HSE06 run on N on O's site near the interface of amorphous Al2O3 on amorphous InGaZnO4, 1.8 Å into the amorphous InGaZnO4 from interface 2, at a site bonded to 2 In + 2 Zn (remark: one site in one model; a metastable level; this method missed its lab check; includes rebonding) finished: vertical charge transition level above the VBM of amorphous InGaZnO4 (charge 0 → -1) = 3.23 eV, relaxation energy after the vertical transition from charge 0 to -1 = 1.62 eV, vertical charge transition level above the VBM of amorphous InGaZnO4 (charge -1 → 0) = 0.34 eV, relaxation energy after the vertical transition from charge -1 to 0 = 1.27 eV, 1D configuration coordinate offset ΔQ, charge states 0/-1 = 6.7 amu^½ Å